1. isolated neutral Se–Y diatomic system, energies in the center-of-mass system, collision at zero impact parameter, lowest state found: scalar-relativistic LDA (remark: not checked against measurements) r_min at 1000 eV 0.620 Å, r_min at 3000 eV 0.4403 Å
2. an intermediate of the gas-phase insertion RhH(CO)4 + SiH2 → Rh(SiH3)(CO)4, singlet, with both the old and the new bonds: ωB97M-V//ωB97X-D3(BJ) (remark: not checked against measurements) 298 K enthalpy referenced to the isolated reactants -48.1 kJ mol⁻¹
3. surface step CH₂OH(ads) → CH₂(ads) + OH(ads) on CsCl-structured RuSi(110) with mixed Ru/Si termination: optB88-vdW//rev-vdW-DF2 (remark: the same calculation in rev-vdW-DF2 missed its lab check) Ea from the adsorbed reactant 0.25 eV
4. conversion of Al(N(CH₃)₂)3* and ScI₃* into Al(N(CH₃)₂)3I* and ScI₂* on aluminum/scandium-terminated Al₃Sc(111): RPBE//rev-vdW-DF2 activation barrier with respect to the separately adsorbed reactants 1.31 eV